bare (0001)-oriented cobalt surface, surface Co atom (bonded to 9 Co, and to O of the adsorbate; 0.1 Å above the adsorbate-free surface's top heavy atom; one of 3 alike) beside intact adsorbed CF3COOH, coverage 1.19 per nm² | r²SCAN ΔSCF on r²SCAN+rVV10 geometries (remark: its lab check passed, but had no case like this; about the mean of a spin-split line) | Co 2p3/2 CLS relative to the substrate component: -0.15 eV | initial-state part of BE(Co 2p3/2) − BE(substrate Co 2p3/2): -0.15 eV | core-hole screening contribution to the Co 2p3/2 BE shift relative to the substrate signal: 0.00 eV